Computed values

## α-quartz SiO2 [P3221], interstitial Ag, charge +2, spin 1/2, about C2 symmetry, nucleus: O with 2 Si at 1.57 to 1.63 Å, 4.16 Å from the atom with the most spin, mean of 2 alike
hybrid DFT (HSE06) results
¹⁷O HFC principal value Aii (lowest in magnitude): 0.80 MHz
oxygen-17 hyperfine interaction tensor eigenvalue with the middle absolute value: 1.08 MHz
largest-magnitude principal value of the ¹⁷O hyperfine tensor: -3.94 MHz
core-polarisation term of the isotropic ¹⁷O HFCC: 1.34 MHz

## monoclinic HfO2 [P21/c, monoclinic], Co_i center, charge 0, spin 1/2, about C1 symmetry, nucleus: O with 1 Co at 2.01 Å and 3 Hf at 2.12 to 2.16 Å, 2.01 Å from the atom with the most spin
hybrid DFT (HSE06) results
¹⁷O HFC principal value Aii (lowest in magnitude): -10.2 MHz
oxygen-17 hyperfine interaction tensor eigenvalue with the middle absolute value: -11.5 MHz
largest-magnitude principal value of the ¹⁷O hyperfine tensor: -24.3 MHz
core-polarisation term of the isotropic ¹⁷O HFCC: 2.55 MHz